Calculated properties

Formula	Space group	System	Theory	Remark	Result
aqueous conversion of [Zr(CO3)(OH)2(H2O)3] (pentagonal bipyramidal, singlet, ligand bound by 2 O) to [Zr(CO3)(OH)2(H2O)2] (trigonal prismatic, singlet, ligand bound by 2 O)	-	balanced by liquid water; ligand, in any protonation state: carbonate	r2SCAN-D4/SMD//B3LYP-D4 with no outer waters	not checked against measurements	standard Gibbs energy change at 25 °C 20.0 kJ/mol
ZnGaInO4	No. 10	Sn_In-V_O complex, ordered cation sublattice, In site [6 O, avg. 2.19 Å] and O site [1 Ga + 3 In, avg. 2.15 Å], net moment 0 μB (charge +3) and 1 μB (charge +2), charge +2 in a metastable configuration	r2SCAN	one charge is never the lowest (negative U); the pair isn't bound at some charges; one vibration describes it poorly; from an extrapolated curve; such values missed their lab check	Huang Rhys factor (charge +2, from the geometry of charge +3) 38
CHCHO on Mo(110)	-	-	rev-vdW-DF2	this method missed its lab check	formation energy (against CH4(g), H2O(g) and H2(g)) 0.92 eV
polar orthorhombic (Pca21) ZrO2 with Ti on 12.5% of the cation sites	-	coherently strained (111) film, -2% biaxial, disorder represented by one Zr28Ti4O64 quasirandom cell, single ferroelectric domain, 1-axis long, 3-axis parallel to the fluorite-referenced polarization	LDA	not checked against measurements	piezoelectric constant d33,f of a clamped film (along its normal) -2.83 pm/V
Sb_Si at the CoSi2(111) (Si-terminated)/TaN(0001) (WC-type, N-terminated) coincidence interface	-	one solute atom per 0.86 nm², with TaN strained -2.2% and -2.2% to fit a 7:12 surface-cell match at 10.9° rotation	RPBE	the same calculation in r2SCAN missed its lab check; an idealized interface, with no sites tried inside the TaN; a lower structure may exist; the clean interface may be only metastable; the conductor would break within itself first; the fracture surfaces are metastable	Rice-Wang change in the work of separation per solute atom (negative if embrittling) (solute on the TaN fracture surface) -0.38 eV
gaseous SiMeCl3	-	name: trichloro(methyl)silane	CCSD(T)//ωB97X-D3(BJ)	not checked against measurements	vertical ionization energy 11.73 eV; adiabatic ionization energy 10.80 eV; anion vertical detachment energy 2.43 eV
two-atom system of uncharged Be and Na in free space	-	collision: head-on, energy: CM frame, electronic state: lowest found	scalar-relativistic MP2	not checked against measurements	distance of closest approach (at 1000 eV) 0.2092 Å; distance of closest approach (at 3000 eV) 0.1113 Å
GaAs	F-43m	in biaxial tension in (110), equal strains in the plane, free along its normal	r2SCAN	-	distance between the Ga-As neighbours that the load stretches most (at 10% biaxial strain) 2.674 Å; distance between the Ga-As neighbours that the load stretches most (at 12% biaxial strain) 2.729 Å; distance between the Ga-As neighbours that the load stretches most (at 14% biaxial strain) 2.784 Å; distance between the Ga-As neighbours that the load stretches most (at 16% biaxial strain) 2.844 Å; distance between the Ga-As neighbours that the load stretches most (at 18% biaxial strain) 2.906 Å; distance between the Ga-As neighbours that the load stretches most (at 20% biaxial strain) 2.976 Å
GaAs (F-43m) at a substitutional Be doping level of 3.4×10²⁰ cm⁻³ (Ga-site dopant fraction x = 1.56%)	-	periodic dopants in the neutral charge state, lattice vectors of the r2SCAN-relaxed undoped host, spin-orbit effects omitted	r2SCAN	not checked against measurements	dopant scattering potential for holes (rms matrix element times cell volume, between states 0.48 Å⁻¹ apart and 0.20 eV from the band edge) 22 eV Å³
Pt	No. 225	Cl at a vacancy trap site, vacancy creation plus Cl insertion beside 9 Pt, HCl dissociating to supply Cl and give off H2	RPBE on rescaled r2SCAN geometries	not checked against measurements; run without spin, though r2SCAN would give the crystal moments	solution energy (without zero-point energy) 3.75 eV; solution energy (with zero-point energy from r2SCAN) 3.74 eV
clean ruthenium (0001) surface	-	reaction Hf(NMe2)4 → C8H23HfN4* + H* (by C-H scission; Hf(NMe2)4 = tetrakis(dimethylamido)hafnium) at a full inhibitor layer of thiophene (bound by thiophene → C4H4S*; 2.5 per nm²), less one molecule per cell,, surface cell area 1.57 nm², p = 10 Pa	transition-state theory on optB88-vdW//r2SCAN+rVV10	not checked against measurements; with estimated vibrations	Arrhenius activation energy of the reaction from the adsorbed state (250 °C) 0.52 eV; log10 of the rate constant of the reaction from the adsorbed state in s⁻¹ (250 °C) 8.1; log10 of the reverse rate constant in s⁻¹ (250 °C) 5.2; log10 of the reaction probability per collision (250 °C) -1.7
initially unpassivated, dimerized silicon (100) in the buckled p(2×2) structure, after taking up 1.7 HBr per nm² by adsorption	-	removal of one surface atom as SiBr(g), 1.18 nm² surface cell	rev-vdW-DF2//r2SCAN+rVV10	not checked against measurements; an upper bound	removal energy (at the easiest site found, with any ligands taken from the surface) 5.86 eV